When Ta₂V₂C₃ in R3m is calculated with GGA-PBEsol, the volume is 11 Å³/atom.